Simulation summary

When Ag2ZnSiS4 in Pmn21, #31 is calculated with r2SCAN meta-GGA (remark: without LO-TO splitting), the top optical phonon is 527 cm⁻¹.

When CdZn3W4O16 in P2, #3 is calculated with HISS, the calculated smallest direct gap is 5.237 eV.

When Sc3InS in Pm-3m, #221 is calculated with optB86b-vdW, the calculated band gap is 0.00 eV.

When InAl3N2As2 in P3m1, #156 is calculated with DFT-LDA, the energy of formation is -0.52 eV per atom.